First-principles data

In2GaSb3N6 (Cm, no. 8) by PBE (remark: doubtful) => hole eff. mass (directional harmonic avg.) 1.013 m_0
ZrPt2NiGe4 (Pm, no. 6), +2% uniaxial strain along [010] by PBEsol => average volume per atom 16.6 Å^3/atom
cubic BaRuO3 by CHGNet 0.3.0 (machine-learned potential) => bulk modulus 179 GPa
VPtTe4 (P2/m, no. 10), +1% biaxial strain in the (001) plane by LDA => DOS within ~0.2 eV of EF 0.680 states/eV per atom, spin polarization near the Fermi level 53.84 %, maximum atom-resolved spin moment 1.609 Bohr magnetons
SnTiN2 (R-3m, no. 166) by SevenNet-l3i5 (machine-learned potential) => lowest zone-centre optic mode frequency (negative when imaginary) -228.8 1/cm
AuTe2I (Pmma, no. 51), +1% uniaxial strain along [001] by r²SCAN => calculated VBM–CBM gap 0.00 eV
AlInGa2O6 (P-3m1) by HSEsol => calculated VBM–CBM gap 3.82 eV
BaMnSb2 (I4/mmm, no. 139), -0.75% uniaxial strain along [110] by AM05 => net spin moment 0.00 μB per atom